Task: estimate the HSE06 on r2SCAN geometries result for a Ga atom (neighbours O at 1.86, 1.86, 1.89 and 2.19 Å; H at 1.74 Å; nearest metal Zn at 3.03 Å; 1.74 Å from the defect) at an O vacancy holding one H (charge 0; as H on metal; the missing O was bonded to 2 In and 1 Zn; nearest metals In at 2.0 Å, In at 2.0 Å, Zn at 2.2 Å, Ga at 2.9 Å and Ga at 3.0 Å) in InGaZnO$_{4}$ in the amorphous phase (remark: a learned potential made the glass; it may ionize in a larger cell; this form is never the stable one in HSE06).
Answer: N$_{s}$↑ − N$_{s}$↓ in the atom's PAW sphere 0.004 electrons, p contribution to the atom's net spin in its projector augmented-wave (PAW) sphere 0.010 electrons and d-projected spin population within the atomic PAW sphere 0.004 electrons

Task: estimate the r²SCAN result for an In atom (neighbours O at 2.09, 2.12, 2.14, 2.16 and 2.37 Å; nearest metal Ga at 3.08 Å; 4.77 Å from the defect) at an O vacancy with one H 4.7 Å away (charge 0; as H on metal; the missing O was bonded to 1 In and 2 Zn; the metals nearest to the vacant site are In at 1.6 Å, Zn at 2.2 Å, Zn at 2.4 Å, Zn at 3.1 Å and Ga at 3.4 Å) in amorphous In-Ga-Zn-O (In:Ga:Zn = 1:1:2) (remark: a learned potential made the glass; it may ionize in a larger cell; this form is never the stable one in HSE06).
Answer: N$_{s}$↑ − N$_{s}$↓ in the atom's PAW sphere 0.010 electrons, p contribution to the atom's net spin in its projector augmented-wave (PAW) sphere 0.004 electrons and d-projected spin population within the atomic PAW sphere 0.001 electrons